## HfO2 in the tetragonal P42/nmc structure with Ta replacing 6.25% of the cations and N replacing 3.12% of the anions, fully relaxed Hf30Ta2O62N2 supercell, one special quasi-random structure
r2SCAN+rVV10 results
remark: the tetragonal cell is distorted, and is tetragonal only on average
average Bader charge of Ta: 2.93 e
average Bader charge of Hf: 2.73 e
average Bader charge of O: -1.36 e
average Bader charge of N: -1.67 e

## polar orthorhombic (Pca21) ZrO2 with Ta on 6.25% of the cation sites and N on 3.12% of the anion sites, stress-free, one quasi-random Zr30Ta2O62N2 cell
r2SCAN+rVV10 results
average Bader charge of Ta: 2.95 e
average Bader charge of Zr: 2.68 e
average Bader charge of O: -1.34 e
average Bader charge of N: -1.63 e

## Ta4N5 (I4/m)
r2SCAN results
average Bader charge of Ta: 2.19 e
average Bader charge of N: -1.75 e

## tetragonal (P42/nmc) HfO2 with Ta on 3.12% of the cation sites and N on 1.56% of the anion sites, stress-free, one quasi-random Hf31TaO63N cell
r2SCAN+rVV10 results
remark: the tetragonal cell is distorted, and is tetragonal only on average
average Bader charge of Ta: 2.92 e
average Bader charge of Hf: 2.73 e
average Bader charge of O: -1.36 e
average Bader charge of N: -1.68 e

## monoclinic (P21/c) HfO2 with Ta on 12.5% of the cation sites and N on 6.25% of the anion sites, stress-free, one quasi-random Hf28Ta4O60N4 cell
r2SCAN+rVV10 results
average Bader charge of Ta: 2.93 e
average Bader charge of Hf: 2.71 e
average Bader charge of O: -1.35 e
average Bader charge of N: -1.66 e

## antipolar orthorhombic (Pbca) ZrO2 with Ta on 12.5% of the cation sites and N on 6.25% of the anion sites, stress-free, one quasi-random Zr28Ta4O60N4 cell
r2SCAN+rVV10 results
average Bader charge of Ta: 2.94 e
average Bader charge of Zr: 2.68 e
average Bader charge of N: -1.62 e
average Bader charge of O: -1.34 e

## monoclinic ZrO2, space group P21/c, with Sr on 3.12% and Ta on 6.25% of cation sites, fully relaxed Zr29Ta2SrO64 supercell, one special quasi-random structure
r2SCAN+rVV10 results
average Bader charge of Ta: 3.04 e
average Bader charge of Zr: 2.68 e
average Bader charge of Sr: 1.58 e
average Bader charge of O: -1.33 e

## TaC (Fm-3m)
r2SCAN results
average Bader charge of Ta: 1.94 e
average Bader charge of C: -1.94 e